Calculated properties

Formula	Symmetry	Case	Theory	Remark	Result
AlZn2AgSe4	I-42m, tetragonal	substitutional Ni on the Al site, 1 in 5	AM05	doubtful: the moment doesn't fit the electron count, so bands are partly filled on this k-mesh	cell spin magnetic moment 2.686 Bohr magnetons; highest spin magnetic moment among all atomic sites 1.208 Bohr magnetons
SnSrO3	R-3c, rhombohedral	substitutional Ag on the Sr site, 25% Ag	DFT-PBEsol	-	cell spin magnetic moment 1 Bohr magnetons
Al2BaO4	Ama2, orthorhombic	neutral Ba monovacancy, 42-atom cell	DFT (r2SCAN)	-	cell spin magnetic moment 2 Bohr magnetons; highest spin magnetic moment among all atomic sites 0.277 Bohr magnetons
IrNb3	Pm-3n, cubic	substitutional Cr on the Nb site, 1 in 24	DFT (r2SCAN)	doubtful	cell spin magnetic moment 1.775 Bohr magnetons
Cd3MgSTe3	R3m, rhombohedral	neutral Cd monovacancy (next to 1 S and 3 Te), 32-atom cell	r²SCAN+D3(BJ)	doubtful	cell spin magnetic moment 0.243 Bohr magnetons; highest spin magnetic moment among all atomic sites 0.058 Bohr magnetons
CaAl2SiO6	Cc	Cd substituting for Al (4-fold site), 1 in 8	PBEsol+D3(BJ)	-	cell spin magnetic moment 1 Bohr magnetons; highest spin magnetic moment among all atomic sites 0.525 Bohr magnetons
L12 Fe3Pt	Pm-3m	Sb substituting for Pt, 1 in 8	DFT-PBEsol	doubtful	cell spin magnetic moment 61.71 Bohr magnetons
Cu3Ir4O12	Im-3, cubic	substitutional Mn on the Cu site, 1 in 6	DFT (r2SCAN)	-	cell spin magnetic moment 3.534 Bohr magnetons; highest spin magnetic moment among all atomic sites 3.412 Bohr magnetons
stishovite (SiO2)	P42/mnm, tetragonal	substitutional Cr on the Si site, 1 in 16	DFT (r2SCAN)	-	cell spin magnetic moment 2 Bohr magnetons; highest spin magnetic moment among all atomic sites 1.780 Bohr magnetons
wurtzite InP	P63mc	Te substituting for In, 1 in 24	DFT-PBEsol	doubtful: the moment doesn't fit the electron count, so bands are partly filled on this k-mesh	cell spin magnetic moment 0.751 Bohr magnetons; highest spin magnetic moment among all atomic sites 0.178 Bohr magnetons
Pt2Pd	I4/mmm	Co substituting for Pt, 1 in 18	optB88-vdW	doubtful	cell spin magnetic moment 3.997 Bohr magnetons
GaSr2BaO4F	I4/mcm, tetragonal	substitutional Cd on the Ga site, 1 in 4	DD-r²SCANH	-	cell spin magnetic moment 1 Bohr magnetons
scheelite-type YVO4	I41/a	Fe substituting for V, 1 in 4	DFT-PBEsol	-	cell spin magnetic moment 2.999 Bohr magnetons; highest spin magnetic moment among all atomic sites 2.111 Bohr magnetons
K2NiF4-type ZrBa2O4	-	substitutional C on the O site (next to 2 Zr), 1 in 20	DFT (LDA)	-	cell spin magnetic moment 2 Bohr magnetons
CuAu-I-type MnPt	-	substitutional W on the Pt site, 1 in 16	DFT-PBEsol	-	cell spin magnetic moment 0.000 Bohr magnetons
SeO2	P212121, orthorhombic	substitutional Cl on the O site (1-fold site), 1 in 16	BEEF-vdW	-	cell spin magnetic moment 1 Bohr magnetons; highest spin magnetic moment among all atomic sites 0.388 Bohr magnetons